Calculated properties

| Formula | Symmetry | Case | Functional | Remark | Highest zone-center phonon frequency [cm-1] |
|---|---|---|---|---|---|
| Zn5S2SeTe2 | R3m | - | r²SCAN | without LO-TO splitting | 327 |
| AsSeCl | C2/m | pressure: 3 GPa | rVV10 | without LO-TO splitting | 267 |
| SrAgSi3 | I4mm | - | PET-MAD-S 1.6 (machine-learned potential) | without LO-TO splitting | 349 |
| ScInS3 | P21/m | -0.75% strain applied along the [010] axis | HSE06+D3 | without LO-TO splitting | 387 |
| GeSi4C | Imm2 | - | GGA-PBEsol | without LO-TO splitting | 571 |
| BaCu2GeS4 | P3121 | - | GGA-PBEsol | without LO-TO splitting | 384 |
| NaAuF6 | R-3 | - | SevenNet-0+D3(BJ) (machine-learned potential) | without LO-TO splitting | 566 |
| NiAg3 | P4/mmm | - | PET-OMat-S (machine-learned potential) | without LO-TO splitting | 204 |